First-principles data

[RPBE-D3//r²SCAN+rVV10] atomic F adsorbed on α-cristobalite SiO2(101) with 4.9 F per nm², adsorbate loading of 0.61 per nm² (remark: not checked against measurements; a bond of the surface opens): adsorption energy, defined as E(adsorbate/surface) − E(surface) − E(free adsorbate) = -1.03 eV, adsorption energy with respect to 1/2 F2(g) = -0.05 eV